Calculated properties

r2SCAN+rVV10 gives Ba2LaGaS5 [Cmc21] a calculated minimum direct band gap of 1.80 eV.
hybrid DFT (HSE06) predicts that FeI3Cl4 [Imm2, #44] has a calculated minimum direct band gap of 2.02 eV and a calculated band gap with SOC of 1.90 eV.
hybrid DFT (HSE06) predicts that C10H14N2O3 [P-1, #2] has a calculated minimum direct band gap of 2.88 eV and a calculated band gap with SOC of 2.88 eV.
hybrid DFT (HSE06) gives La2ZnNiO6 [C2/m] a calculated minimum direct band gap of 2.60 eV and a calculated band gap with SOC of 2.06 eV.
hybrid DFT (HSE06) predicts that TlCr3S5 [C2/m] has a calculated minimum direct band gap of 2.03 eV and a calculated band gap with SOC of 1.58 eV.
hybrid DFT (HSE06) predicts that YbBr2 [Pnnm] has a calculated minimum direct band gap of 3.18 eV, a calculated band gap with SOC of 2.56 eV and a calculated min. direct gap (incl. SOC) of 2.56 eV.
hybrid DFT (HSE06) predicts that C9H24Al2N2 [P2/c] has a calculated minimum direct band gap of 6.30 eV and a calculated band gap with SOC of 6.29 eV.
hybrid DFT (HSE06) gives RaCeO3 [Imma, #74] a calculated minimum direct band gap of 4.09 eV, a calculated band gap with SOC of 3.76 eV and a calculated min. direct gap (incl. SOC) of 3.76 eV.